Calculated properties

crystal & symmetry & theory & remark & formation energy [eV/atom] \\
\hline
SnGe3O4 & P1 & SevenNet-0 (machine-learned potential) & doubtful: it includes the strain energy of another functional's geometry & -1.28 \\
In$_{5}$AlP$_{4}$Sb$_{2}$ & Pm & DFT-LDA & doubtful: it includes the strain energy of another functional's geometry & -0.17 \\
Ca$_{2}$GeP$_{2}$ & Cmc2$_{1}$ & HSE06 hybrid DFT & doubtful: it includes the strain energy of another functional's geometry & -0.86 \\
CaPb$_{2}$SnTe$_{2}$S$_{2}$ & P2/m & AM05 & doubtful: it includes the strain energy of another functional's geometry & -0.67 \\